| compound | space group | system | method | remark | result |
|---|---|---|---|---|---|
| hexagonal NbSiC2(10-10) surface | P63mc, #186 | 8.3 Å film | LDA | - | mean nearest-neighbour distance 1.909 angstrom; vertical distance between the film's topmost and bottommost nuclei 6.487 angstrom; shortest nearest-neighbor distance 1.808 angstrom |
| MgSn2GeO4 | Pm | sheet, 1 layer | rVV10 | - | mean nearest-neighbour distance 2.054 angstrom; z_max − z_min of the atomic positions 2.392 angstrom; length of lattice vector a 4.039 angstrom; b 7.238 angstrom |
| orthorhombic In3PSb2(010) surface | Imm2, #44 | 20.1 Å film | PBEsol | - | mean nearest-neighbour distance 2.643 angstrom; vertical distance between the film's topmost and bottommost nuclei 18.38 angstrom; shortest nearest-neighbor distance 2.526 angstrom |
| rhombohedral RbScO2(11-20) surface | R-3m, #166 | 8.0 Å film | LDA | - | mean nearest-neighbour distance 2.205 angstrom; vertical distance between the film's topmost and bottommost nuclei 7.329 angstrom; shortest nearest-neighbor distance 1.962 angstrom |
| orthorhombic PbSiGe2(010) surface | Pmn21, #31 | 8.5 Å film | PBE | - | mean nearest-neighbour distance 2.487 angstrom; vertical distance between the film's topmost and bottommost nuclei 6.806 angstrom; shortest nearest-neighbor distance 2.361 angstrom |
| rhombohedral VTaC2(11-20) surface | R-3m, #166 | 9.2 Å film | PBE | - | mean nearest-neighbour distance 2.091 angstrom; vertical distance between the film's topmost and bottommost nuclei 7.781 angstrom; shortest nearest-neighbor distance 1.964 angstrom |
| rhombohedral Hf2PtNiSn2(11-20) surface | R3m, #160 | 4.4 Å film | PBEsol | - | mean nearest-neighbour distance 2.517 angstrom; vertical distance between the film's topmost and bottommost nuclei 2.628 angstrom; shortest nearest-neighbor distance 2.372 angstrom |
| MgFe2O3 | - | slab cut parallel to the (001) plane, about 13 Å thick, with Co for the outermost Fe | PBEsol | - | mean nearest-neighbour distance 2.101 angstrom; z_max − z_min of the atomic positions 10.70 angstrom; separation between a replacement atom and the closest atom in the rest of the thin film 2.100 angstrom |
| hexagonal WSTe | P63mc, #186 | two-dimensional crystal, 4 layers | PBE+D3(BJ) | - | mean nearest-neighbour distance 2.521 angstrom; z_max − z_min of the atomic positions 22.75 angstrom; average interlayer distance d 6.447 angstrom |
| trigonal W2CO(11-20) surface | P3m1, #156 | 5.9 Å film | PBEsol | - | mean nearest-neighbour distance 1.962 angstrom; vertical distance between the film's topmost and bottommost nuclei 4.752 angstrom; shortest nearest-neighbor distance 1.885 angstrom |
| TiAl3 | - | slab cut parallel to the (100) plane, about 10 Å thick, with Co for the outermost Al | PBE | - | mean nearest-neighbour distance 2.501 angstrom; z_max − z_min of the atomic positions 7.581 angstrom; separation between a replacement atom and the closest atom in the rest of the thin film 2.334 angstrom |
| AgBiS | Pnma | (010) surface, 6.6 Å film | PBE | - | mean nearest-neighbour distance 2.477 angstrom; vertical distance between the film's topmost and bottommost nuclei 4.636 angstrom; shortest nearest-neighbor distance 2.381 angstrom |
| monoclinic Co4HfZrSi4(010) surface | C2/m, #12 | 7.4 Å film | PBEsol | - | mean nearest-neighbour distance 2.322 angstrom; vertical distance between the film's topmost and bottommost nuclei 5.896 angstrom; shortest nearest-neighbor distance 2.187 angstrom |
| TaMo2SbN2 | P4mm | (110) surface, 8.7 Å film | PBEsol | - | mean nearest-neighbour distance 2.183 angstrom; vertical distance between the film's topmost and bottommost nuclei 9.204 angstrom; shortest nearest-neighbor distance 1.872 angstrom |
| Li2CaSiO4 | I-42m | (100) surface, 12.6 Å film | r2SCAN | - | mean nearest-neighbour distance 1.793 angstrom; vertical distance between the film's topmost and bottommost nuclei 11.93 angstrom; shortest nearest-neighbor distance 1.617 angstrom |
| tetragonal Fe2NiO3(001) surface | I4/mmm, #139 | 13.0 Å film | PBE | - | mean nearest-neighbour distance 2.083 angstrom; vertical distance between the film's topmost and bottommost nuclei 11.18 angstrom; shortest nearest-neighbor distance 2.014 angstrom |
| tetragonal CoNiSi4(100) surface | P4/nmm, #129 | 7.6 Å film | PBE | - | mean nearest-neighbour distance 2.316 angstrom; vertical distance between the film's topmost and bottommost nuclei 5.877 angstrom; shortest nearest-neighbor distance 2.270 angstrom |
| Sn2S3Se | Cm | sheet, 4 layers | r2SCAN+D3(BJ) | - | mean nearest-neighbour distance 2.592 angstrom; z_max − z_min of the atomic positions 21.23 angstrom; average interlayer distance d 6.051 angstrom |
| Ta5WC6 | Cmmm | (010) surface, 13.4 Å film | PBE | - | mean nearest-neighbour distance 2.172 angstrom; vertical distance between the film's topmost and bottommost nuclei 11.35 angstrom; shortest nearest-neighbor distance 2.069 angstrom |
| C49 TiSi2(001) surface | Cmcm, #63 | 7.1 Å film | PBEsol | - | mean nearest-neighbour distance 2.452 angstrom; vertical distance between the film's topmost and bottommost nuclei 5.525 angstrom; shortest nearest-neighbor distance 2.367 angstrom |
| tetragonal HfZr2CN2(110) surface | I4mm, #107 | 4.6 Å film | PBE | - | mean nearest-neighbour distance 2.207 angstrom; vertical distance between the film's topmost and bottommost nuclei 2.451 angstrom; shortest nearest-neighbor distance 2.108 angstrom |
| trigonal SnO2(0001) surface | P3121, #152 | 10.4 Å film | PBEsol | - | mean nearest-neighbour distance 1.939 angstrom; vertical distance between the film's topmost and bottommost nuclei 8.163 angstrom; shortest nearest-neighbor distance 1.916 angstrom |
| cubic Mn3Ga(110) surface | Fm-3m, #225 | 6.0 Å film | PBEsol | not the ground state; doubtful | mean nearest-neighbour distance 2.428 angstrom; vertical distance between the film's topmost and bottommost nuclei 4.949 angstrom; shortest nearest-neighbor distance 2.391 angstrom |
| FeGe2 | I4/mcm | (101) surface, 3.7 Å film | PBEsol | not the ground state | mean nearest-neighbour distance 2.391 angstrom; vertical distance between the film's topmost and bottommost nuclei 2.062 angstrom; shortest nearest-neighbor distance 2.391 angstrom |